| crystal | symmetry | case | method | result | expt. |
|---|---|---|---|---|---|
| Cu2CdGeSe3S | Cm | - | DD-r2SCANH with spin-orbit coupling | DD-r²SCANH E_g(min. direct) − E_g(fundamental) 0.00 eV | - |
| LaO4 | Pmn21 | - | r2SCAN+rVV10 | frequency of the lowest-lying optical mode 87 cm-1 | - |
| tetragonal zircon VBiO4 | I41/amd | - | r2SCAN+D4 | formation energy from the elements -2.16 eV atom⁻¹ | - |
| SrAl2GeO6 | P21/c | - | r2SCAN meta-GGA | bulk modulus B 141 GPa | - |
| 2H-MoS2 | P63/mmc | - | r2SCAN+rVV10 | formation energy from the elements -0.99 eV atom⁻¹ | formation enthalpy = -276.01 kJ/mol (298 K) |
| stage-1 LiC6 | - | - | r2SCAN meta-GGA | r2SCAN resistivity of a square wire of width 8 nm at 300 K 11.2 μΩ·cm | - |
| GeSb2 | P-3m1 | (01-13) surface | r2SCAN+rVV10 | vacuum work function 4.51 eV | - |
| cristobalite-type BPO4 (100) surface | - | - | r2SCAN+rVV10 | valence band maximum below the vacuum level 9.24 eV | - |
| CaFe2O4-type Gd2BaO4 | - | - | HSE06 hybrid DFT | calculated bandgap energy 4.68 eV | - |
| SnZr5Te2 | I4/mcm | - | linear response in r2SCAN | λ_ep 1.10 | - |
| Bi2Ac | Cmcm | - | r2SCAN+rVV10 | mean atomic volume 34.4 A^3/atom | - |
| ScAgTe2 | R3m | - | HSE06 hybrid DFT | mean atomic volume 29.3 A^3/atom | - |
| Bi2OF4 | P21/m | - | r2SCAN+rVV10 | mean atomic volume 14.5 A^3/atom | - |
| CoTlPO4 | P21 | temperature: 300 | Boltzmann equation in PET-OMat, on a structure that the potential relaxed and DFT didn't | mean relative phonon linewidth at 300 K (BTE, machine-learning potential) 8.83 % | - |
| Zn3BeTe4 | P-43m | temperature: 300 | r2SCAN meta-GGA | κ_ph ∥ c (300 K, BTE, r2SCAN) 15.35 W/(m·K); lattice thermal conductivity enhancement on isotopic purification at 300 K (r2SCAN) 5.6 % | - |
| Sr2OBr2 | Ibam | - | HSE06 hybrid DFT | calculated bandgap energy 4.76 eV | - |
| Sc2YO4 | Cmcm | - | r2SCAN meta-GGA | formation energy from the elements -3.65 eV atom⁻¹ | - |
| Ta4Ti3 | P6/mmm | - | r2SCAN meta-GGA | mean atomic volume 17.7 A^3/atom | - |
| Al2Cu2Te3Se | C2 | - | r2SCAN+rVV10 | formation energy from the elements -0.47 eV atom⁻¹ | - |
| PbGa4S4 | Pa-3 | - | HSEsol | calculated smallest valence-to-conduction band separation at the same k-point 2.35 eV; calculated band gap in the presence of spin-orbit coupling 2.20 eV; density 5.10 g cm⁻³; signed distance to the hull of all other phases (positive above) 52 meV/atom | - |
| ScAu2LuS4 | Pmc21 | - | r2SCANh | mean atomic volume 21.7 A^3/atom | - |
| La2SbO | P4/nmm | - | r2SCAN+rVV10 | bulk modulus B 78 GPa | - |
| MoWFeBa3O9 | P4mm | - | r2SCAN meta-GGA | density 7.32 g cm⁻³; signed distance to the hull of all other phases (positive above) 68 meV/atom; cohesive energy 5.94 eV atom⁻¹; N(E_F) 0.07 per eV per atom | - |
| Pd2NiMgO6 | Cmmm | - | r2SCAN+U | bulk modulus B 206 GPa | - |